DFT results

r2SCAN on r2SCAN+rVV10 geometries gives Re_Hf-doped HfS2 (P-3m1) at 11.1% site fraction, 1.7×10²¹ Re/cm³ (layered crystal in bulk form, neutral dopant superlattice, r2SCAN+rVV10 cell parameters of the undoped host, SOC excluded) (remark: not checked against measurements) a share of the conduction band edge on Re of 23 % and a spin splitting of the conduction band edge (minority minus majority) of -0.451 eV.
r2SCAN+rVV10 gives a single Fe adatom on monolayer MoSe2 (remark: this method missed its lab check on metal adatoms) an adsorption energy from the free atom (negative if bound) of -1.659 eV.
RPBE on rescaled r2SCAN geometries predicts that S bound to the Ti vacancy in AlN2Ti (I4_1/amd) (remark: not checked against measurements; the small cell strains the interstitial, raising its energy; the lone vacancy reconstructs, with one Al atom moved from its own site to a site of Ti) has a log10 of the vacancies per host atom needed to trap half of the S (100 °C) of -16.9, a log10 of the vacancies per host atom needed to trap half of the S (400 °C) of -9.3 and a log10 of the vacancies per host atom needed to trap half of the S (800 °C) of -5.8.
LC-ωPBE-D3(BJ)/SMD//B3LYP-D4 predicts that the aqueous cleavage of the Si-Si bond of SiF3-SiH2F (a cluster model of silicon) by F⁻ (3 further explicit waters, etchant at 1 mol/L, associative path) (remark: this method missed its lab check; no saddle was found, so a constrained structure stands in for it) has a Gibbs energy of the first transition state relative to the separated reactants (Si-F forms, 25 °C) of 35.9 kJ/mol and a Gibbs energy of the third transition state relative to the separated reactants (Si-Si breaks, 25 °C) of 63.4 kJ/mol.
RPBE ΔSCF on r2SCAN+rVV10 geometries gives a surface Rh atom (bonded to 9 Rh, and to Br of the adsorbate; 0.1 Å above the adsorbate-free surface's top heavy atom; one of 3 alike) beside intact adsorbed SiBr4 on clean (111) surface of rhodium (adsorption density 1.01 nm⁻²) (remark: its lab check passed, but had no case like this; at best metastable, as a reacted form is lower) a core-level Rh 3d5/2 binding energy (from the Fermi level, calibrated to one measured line) of 306.84 eV and a core-level Rh 3d5/2 binding-energy shift (relative to the substrate's own line) of -0.38 eV.
ωB97M-V/C-PCM//B3LYP-D4 predicts that the aqueous cleavage of the Sn-O bond of Sn(CH3)2(OH)-OSn(OH)2CH3 (a cluster model of a tin-oxo resist) by HF2⁻ (3 further explicit waters, etchant at 1 mol/L, a path on which the metal first binds the new group) (remark: this method missed its lab check; includes the metal's uptake of water; the metal may hold too few waters; forms with a further bridge, which can be much lower, were left out) has a Gibbs energy of the product complex relative to the separated reactants (25 °C) of -35.5 kJ/mol.
PBEsol ΔSCF on r2SCAN+rVV10 geometries gives a Cl atom (bonded to Al) of intact adsorbed AlCl3 on α-quartz SiO2(10-10) bearing 7.6 vicinal Si-OH per nm² (adsorption density 0.76 nm⁻²) (remark: its lab check passed, but had no case like this) a core-level Cl 2p3/2 binding energy (from the vacuum level of the adsorbate-free surface, calibrated to one measured line) of 204.77 eV.
HISS gives a Si dangling bond (backed by two Si and one Ge) with added OH near the interface of HfO2/SiO2 on Si0.5Ge0.5(001) strained to Si (0.6 Å into Si0.5Ge0.5 from interface 1 (top (001) face of Si0.5Ge0.5, in contact with SiO2)) (remark: one site in one model; shallow levels aren't counted; a lower structure may be missing; its depth differs with its charge) a stable charge across the gap of Si0.5Ge0.5 of 0.00 e.
r2SCAN predicts that a Ga atom (bonded to 4 O; 3.22 Å from the defect) at an O vacancy (charge 0; the missing O was bonded to 2 Ga and 1 Zn; nearest metals Ga at 1.7 Å, Zn at 1.7 Å, Ga at 2.4 Å, Ga at 3.2 Å and Ga at 3.5 Å) in amorphous ternary oxide containing gallium and zinc in a mole ratio of 2 to 1 (remark: such values missed their lab check; a learned potential made the glass) has a quadrupole coupling C_Q of ⁷¹Ga of 15.8 MHz and a field-gradient asymmetry η of 0.53.
ωB97M-V//ωB97X-D3(BJ) (ωB97X-V for some structures) gives the gas-phase protolysis WHCl4 + H2 → WH2Cl3 + HCl (remark: this method missed its lab check on activation energies; strong spin-orbit coupling is left out) an activation enthalpy at 298 K (from separated reactants, doublet path) of 88.2 kJ/mol.
r2SCAN predicts that an In atom (bonded to 6 O; 3.59 Å from the defect) at an O vacancy (charge 0; the missing O was bonded to 2 In, 1 Ga and 1 Zn; nearest metals Ga at 1.4 Å, In at 2.0 Å, In at 2.2 Å, Zn at 2.6 Å and Ga at 3.2 Å) in amorphous phase of In-Ga-Zn-O with 3:1:1 cation stoichiometry (remark: such values missed their lab check, which had only other elements; a learned potential made the glass; it may ionize in a larger cell) has a quadrupole coupling C_Q of ¹¹⁵In of 270 MHz and a field-gradient asymmetry η of 0.89.
r2SCAN on HSE06 geometries gives Cl replacing O adjacent to Sc replacing Zr (ClO–ScZr) in monoclinic O2Zr (P2_1/c) (charge -1, spin 1/2, on the O site with 3 Zr at a mean 2.09 Å, about C1 symmetry, nucleus: Zr with 7 O at 2.05 to 2.30 Å, 3.29 Å from the atom with the most spin) (remark: hardly checked against measurements for such a metal; much of the isotropic part may be the PAW potential's error; the isotropic part is numerically unsure by about 3 MHz; the orbital term is left out, and may be large; the isotropic part lacks core polarization; in a test radical the isotropic part was over 25% off the all-electron value) an isotropic ⁹¹Zr hyperfine coupling a of 6.03 MHz.